Computed values

## SnTaSi2CGe3 (Cm)
DFT (r2SCAN) results
mean distance from the Ta site to its first shell of neighbours: 2.008 Å